With optB88-vdW, we obtain for Mg3Sr (Fm-3m) a ΔH$_f$ of -0.04 eV atom⁻¹.
Calculations on hexagonal NbW₄RuC₆ (niobium tungsten ruthenium carbide) (No. 187) with r²SCAN yield a volume of 10.5 Å³/atom.
Calculations on Ba$_3$MoO$_6$ (R-3, #148) with PET-OMat-S (machine-learned potential) yield a min. optical phonon freq. at Γ (imag. as negative) of 68.35 1/cm.
Calculations on Zn2SeTe (P3m1) with SG4 yield a ΔH$_f$ of -0.46 eV atom⁻¹.
With HSE, we obtain for BrLaO (P4/nmm, #129) (remark: doubtful: it includes the strain energy of another functional's geometry) a ΔH$_f$ of -3.23 eV atom⁻¹.
With r²SCAN, we obtain for AcCuOTe (P4/nmm, #129) (+2% (001) biaxial strain, out-of-plane dimension fixed) a min. optical phonon freq. at Γ (imag. as negative) of -29.46 1/cm, an orientationally averaged electronic relative permittivity ε$_r$,∞ of 7.342 and a polarization-averaged long-wavelength refractive index of 2.710.
Calculations on LaMn$_2$Os$_2$P$_4$Y (C222, #21) with HSE yield a theoretical VBM–CBM gap of 0.00 eV.
With BLYP, we obtain for IrLaNaSr$_2$ (P4/mmm, #123) (remark: without LO-TO splitting) an ω$_{max}$(Γ) of 147 1/cm.
With HSE, we obtain for Sn3Si5GeC3 (Cm) (-3% biaxial strain in the (001) plane) a theoretical minimum direct band gap of 0.275 eV, a strain-induced change in total energy of 28.57 meV per atom and a mean in-plane normal stress in the tension-positive convention of -8.739 GPa.
Calculations on GaN$_3$Sc$_2$ (I4/mmm, #139) with PET-OMAD-S (machine-learned potential) yield a volume of 10.7 Å³/atom.
Calculations on CdP$_2$Rb$_2$Zn (P-6m2, #187) with r²SCAN yield a hole effective mass m$_h$* harmonically averaged over directions of 0.176 mₑ.
With GGA-PBEsol, we obtain for CoO$_2$Pt (R-3m, #166) (at a pressure of 10 GPa) an electronic density of states near the Fermi level (within about 0.2 eV) of 0.158 states/eV per atom and an average v$_F$ of 6.656 10⁵ m/s.